{"compound": "bixbyite diindium trioxide", "system": "vacancy–Mg complex (V_In–Mg_In), on the In site with 6 O neighbours at a mean 2.18 Å and the In site with 6 O neighbours at a mean 2.19 Å, net spin 4 μB at charge +2 and 3 μB at charge +1", "method": "DD-r2SCAN", "remark": "the same atoms are lower as another defect; the host also self-traps holes; such barriers missed their lab check, and real ones can be far lower", "classical hole-capture energy barrier from the crossing of the configuration-coordinate curves, initial charge +1 [eV]": 0.00, "Marcus barrier for hole capture in charge state +1 [eV]": 0.00}
{"compound": "alpha-aluminum(III) oxide", "space_group": "No. 167", "system": "Ag-on-Al substitution, net spin 1 μB at charge -1 and 0 μB at charge -2", "method": "DD-r2SCAN", "remark": "from an extrapolated curve; such barriers missed their lab check, and real ones can be far lower", "classical hole-capture energy barrier from the crossing of the configuration-coordinate curves, initial charge -2 [eV]": 1.91}
{"compound": "3C-carborundum", "system": "Si on the C site, net spin 1 μB at charge +1 and 0 μB at charge 0", "method": "HISS", "remark": "from an extrapolated curve; such barriers missed their lab check, and real ones can be far lower", "classical hole-capture energy barrier from the crossing of the configuration-coordinate curves, initial charge 0 [eV]": 0.01}
{"compound": "ordered Hf0.5Zr0.5O2", "space_group": "No. 7", "system": "Au-on-Hf substitution, net spin 1 μB at charge -4 and 0 μB at charge -5, in a metastable form at charge -4", "method": "hybrid DFT (HSE06)", "remark": "one charge is never the lowest (negative U); it has rearranged away from the named sites; an unsure charge correction; such barriers missed their lab check, and real ones can be far lower", "electron capture barrier E_b (classical, CCD, initial charge state q = -4) [eV]": 0.17, "Marcus barrier for electron capture in charge state -4 [eV]": 0.18}